Calculated properties

Compound & Space group & System & Method & Remark & Result \\
\hline
In4SiGeS2Te4 & Amm2 & - & HSE06 & - & density of states within about 0.4 eV of the Fermi level 0.328 states/eV per atom \\
Ti$_{4}$LiCu & No. 65 & - & PBEsol & doubtful: it relaxed to a cell whose proportions differ from the given one's by over 8% & density of states within about 0.4 eV of the Fermi level 0.831 states/eV per atom \\
Fe$_{5}$MoGe$_{2}$ & No. 115 & - & PBEsol & - & density of states within about 0.4 eV of the Fermi level 0.850 states/eV per atom; spin polarisation near the Fermi level -14.07 %; shear modulus (Hill average) 83.67 GPa; Young's modulus (Hill average) 220.8 GPa; highest zone-centre vibration of the computed cell 348.9 cm⁻¹; largest spin moment on one atom 2.121 μB \\
Nb3Ir & Pm-3n & - & TASK & - & density of states within about 0.4 eV of the Fermi level 0.616 states/eV per atom \\
Nb2TiSnS8 & P-1 & -1.5% uniaxial strain along [001] & r2SCAN & - & density of states within about 0.4 eV of the Fermi level 0.425 states/eV per atom \\
ordered Mg$_{0.5}$Zn$_{0.5}$ & No. 65 & - & r²SCAN+D3(BJ) & - & density of states within about 0.4 eV of the Fermi level 0.285 states/eV per atom; Drude plasma energy (mean over directions) 7.757 eV; resistivity times mean free path, ρλ (mean over directions) 9.741 10⁻¹⁶ Ω m² \\
CuRhAl2 & P4/mmm & - & LDA & - & density of states within about 0.4 eV of the Fermi level 0.352 states/eV per atom; highest zone-centre vibration of the computed cell 368.0 cm⁻¹ \\
NbV$_{2}$ & No. 141 & - & MS-PBEl & - & density of states within about 0.4 eV of the Fermi level 1.266 states/eV per atom \\